Computed values

Al0.75Sc0.25N (wurtzite), Ga content 16.7% of cation sites (ε = +1% (biaxial), (0001) film, Al28Sc12Ga8N48 SQS supercell, collective wurtzite-to-wurtzite inversion via the layered-hexagonal geometry) was studied in DFT (LDA), where its spontaneous polarization (half the charge switched along c) equals 113.4 μC/cm².
Within DFT (r2SCAN), AlN (wurtzite), Sc content 27.1% of cation sites (ε = -1% (biaxial), (0001) film, Al35Sc13N48 SQS supercell, collective wurtzite-to-wurtzite inversion via the layered-hexagonal geometry) is found to have a spontaneous polarization (half the charge switched along c) of 122.3 μC/cm².